Calculated properties

Q: What does r2SCAN and r2SCAN+rVV10 give for Sb2F7 (P21/m)?
A: The static dielectric constant ε0 is 21.4.

Q: What does r2SCAN and HSE06 give for åkermanite-type Sr2CuSi2O7?
A: The static dielectric constant ε0 is 8.7.